Computed values

DFT (PBEsol) predicts that tin lead mercury sulfide (Sn2Pb2HgS5) [Cm, no. 8] (lattice fixed to that of Sn2Pb2HgSe5) has a mean distance to the nearest neighbour of 2.721 Å and a mean distance from the S site to its 6 nearest neighbours of 3.016 Å. DFT (r2SCAN) gives intermetallic Hf6PtSn [P-3, no. 147] (ε_biax = +4.5% in the (0001) plane, all other strains zero) a mean distance to the nearest neighbour of 2.867 Å, a shortest distance from Hf to its first shell of neighbours of 2.793 Å and a longest distance from Hf to its first shell of neighbours of 3.650 Å. DFT (r2SCAN) gives intermetallic Hf2Co [I4/mcm, no. 140] (lattice fixed to that of Ta2Co) a mean distance to the nearest neighbour of 2.553 Å and a mean distance from the Hf site to its 15 nearest neighbours of 2.971 Å. DFT (r2SCAN) gives intermetallic Ag2CoNiAl4 [P4mm, no. 99] (lattice fixed to that of Ru2CoNiAl4) a mean distance to the nearest neighbour of 2.496 Å and a mean distance from the Ag site to its 14 nearest neighbours of 2.772 Å. DFT (r2SCAN) gives intermetallic BaCa2Ag2Ga2 [R-3m, no. 166] (lattice fixed to that of BaCa2Zn2Ga2) a mean distance to the nearest neighbour of 2.895 Å and a mean distance from the Ag site to its 3 nearest neighbours of 2.658 Å. DFT (r2SCAN) predicts that platinum silicide (Pt2Si3) [P6_3/mmc, no. 194] (+1% [11-20] uniaxial strain, lateral dimensions fixed) has a mean distance to the nearest neighbour of 2.468 Å, a shortest distance from Si to its first shell of neighbours of 2.424 Å and a longest distance from Si to its first shell of neighbours of 2.755 Å. r2SCAN+rVV10 gives MoTe2 [P63mc] (on the lattice of ZrTe2) a mean distance to the nearest neighbour of 2.817 Å and a mean distance from the Mo site to its 6 nearest neighbours of 2.817 Å. DFT (r2SCAN) gives Pb3Sn2SSe4 [R3m, no. 160] (ε_biax = -4.5% in the (0001) plane, all other strains zero) a mean distance to the nearest neighbour of 2.924 Å, a shortest distance from Se to its first shell of neighbours of 2.916 Å and a longest distance from Se to its first shell of neighbours of 3.000 Å. DFT (r2SCAN) gives intermetallic ZrAu5Ag2 [I4/mmm, no. 139] (lattice fixed to that of ZrPd5Ag2) a mean distance to the nearest neighbour of 2.795 Å and a mean distance from the Au site to its 12 nearest neighbours of 2.838 Å. r2SCAN+rVV10 gives Ge2Sb4SeTe7 [Pm, no. 6] (applied [010]–[001] shear of +3.38%) a mean distance to the nearest neighbour of 2.942 Å, a shortest distance from Ge to its first shell of neighbours of 2.809 Å and a longest distance from Ge to its first shell of neighbours of 2.818 Å. DFT (PBEsol) gives intermetallic GaMnIr2 [P4/mmm, no. 123] (up-up-down magnetic order) a mean distance to the nearest neighbour of 2.604 Å. DFT (r2SCAN) gives intermetallic CdCrRh2 [P4/mmm, no. 123] a mean distance to the nearest neighbour of 2.601 Å and a mean distance from the Cd site to its 14 nearest neighbours of 2.976 Å. DFT (r2SCAN) gives intermetallic NiAg2Al3 [P3m1, no. 156] (lattice fixed to that of NiAg2In3) a mean distance to the nearest neighbour of 2.783 Å and a mean distance from the Al site to its first shell of neighbours of 3.039 Å. DFT (r2SCAN) gives intermetallic V2IrRh [Cmmm, no. 65] (applied [100]–[001] shear of +3.6%) a mean distance to the nearest neighbour of 2.467 Å, a shortest distance from Ir to its first shell of neighbours of 2.598 Å and a longest distance from Ir to its first shell of neighbours of 2.915 Å. HSE06+D3 gives Ga3AlSe2S2 [P3m1] (+2.4% uniaxial strain along [1-100], other dimensions held) a mean distance to the nearest neighbour of 2.397 Å, a shortest distance from Al to its first shell of neighbours of 2.340 Å and a longest distance from Al to its first shell of neighbours of 2.499 Å. DFT (r2SCAN) predicts that cobalt phosphoselenide [P2_13, no. 198] (lattice fixed to that of CoPS) has a mean distance to the nearest neighbour of 2.217 Å and a mean distance from the Se site to its 4 nearest neighbours of 2.288 Å. hybrid DFT (HSE06) predicts that barium cobalt niobium oxide (Ba2CoNbO6) [Fm-3m, no. 225] (lattice fixed to that of Sr2CoNbO6) has a mean distance to the nearest neighbour of 2.083 Å and a mean distance from the Ba site to its 12 nearest neighbours of 2.739 Å. DFT (r2SCAN) predicts that Al4N3P [Cm] (on the lattice of Ga4N3P) has a mean distance to the nearest neighbour of 1.994 Å and a mean distance from the Al site to its 4 nearest neighbours of 2.065 Å. hybrid DFT (HSE06) predicts that magnesium mercury telluride (Mg2Hg3Te5) [I-4m2, no. 119] (ε_biax = +1.6% in the (001) plane, all other strains zero) has a mean distance to the nearest neighbour of 2.845 Å, a shortest distance from Te to its first shell of neighbours of 2.829 Å and a longest distance from Te to its first shell of neighbours of 2.875 Å. DFT (r2SCAN) predicts that intermetallic Mo5Cr [C2/m, no. 12] (+1% [010] uniaxial strain, lateral dimensions fixed) has a mean distance to the nearest neighbour of 2.678 Å, a shortest distance from Cr to its first shell of neighbours of 2.669 Å and a longest distance from Cr to its first shell of neighbours of 2.681 Å. DFT (PBEsol) gives lithium thiogallate [I-42d, no. 122] (remark: doubtful) a mean distance to the nearest neighbour of 2.312 Å and a lattice constant a of 5.554 Å. DFT (r2SCAN) gives PtIrGeSi [Pm, no. 6] (ε_biax = +1.5% in the (010) plane, all other strains zero) a mean distance to the nearest neighbour of 2.448 Å, a shortest distance from Pt to its first shell of neighbours of 2.436 Å and a longest distance from Pt to its first shell of neighbours of 3.087 Å. r2SCAN+rVV10 predicts that HfZr4Se5Te5 [P3m1] (on the lattice of HfTi4Se5Te5) has a mean distance to the nearest neighbour of 2.735 Å and a mean distance from the Zr site to its 6 nearest neighbours of 2.740 Å. r2SCAN+D3(BJ) predicts that Ge2SnSSe5 [Cm, no. 8] (lattice fixed to that of Hf2SnSSe5) has a mean distance to the nearest neighbour of 2.558 Å and a mean distance from the Ge site to its 6 nearest neighbours of 2.583 Å. DFT (r2SCAN) gives scheelite-type calcium tungstate (applied [110]–[001] shear of +4.5%) a mean distance to the nearest neighbour of 1.898 Å, a shortest distance from O to its first shell of neighbours of 1.796 Å and a longest distance from O to its first shell of neighbours of 1.802 Å. DFT (r2SCAN) predicts that intermetallic NiPd8In5 [Amm2, no. 38] (lattice fixed to that of NiAg8In5) has a mean distance to the nearest neighbour of 2.823 Å and a mean distance from the Pd site to its 12 nearest neighbours of 2.963 Å. DFT (r2SCAN) predicts that Ni2CuTi5 [Imm2] (on the lattice of Ni2CuAl5) has a mean distance to the nearest neighbour of 2.573 Å and a mean distance from the Ti site to its 12 nearest neighbours of 2.660 Å. DFT (r2SCAN) predicts that gold gallium antimonide (AuGa4Sb) [R-3m, no. 166] (lattice fixed to that of AuSn4Sb) has a mean distance to the nearest neighbour of 2.727 Å and a mean distance from the Ga site to its first shell of neighbours of 3.152 Å. DFT (r2SCAN) predicts that intermetallic Au4Zn5 [I4/mmm, no. 139] (lattice fixed to that of Cu4Zn5) has a mean distance to the nearest neighbour of 2.529 Å and a mean distance from the Au site to its 12 nearest neighbours of 2.639 Å. DFT (PBEsol) gives intermetallic Ni2CuIn2 [P3m1, no. 156] (lattice fixed to that of Ni2AgIn2) a mean distance to the nearest neighbour of 2.530 Å and a mean distance from the Cu site to its 11 nearest neighbours of 2.791 Å. hybrid DFT (HSE06) gives sodium cadmium bromide (Na2CdBr4) [Cmmm, no. 65] (-2.25% [001] uniaxial strain, lateral dimensions fixed) a mean distance to the nearest neighbour of 2.841 Å, a shortest distance from Cd to its first shell of neighbours of 2.799 Å and a longest distance from Cd to its first shell of neighbours of 2.802 Å. DFT (PBEsol) gives intermetallic CrCo8 [I4/mmm, no. 139] (+2.4% [100] uniaxial strain, lateral dimensions fixed) (remark: doubtful) a mean distance to the nearest neighbour of 2.451 Å, a shortest distance from Co to its first shell of neighbours of 2.448 Å and a longest distance from Co to its first shell of neighbours of 2.513 Å.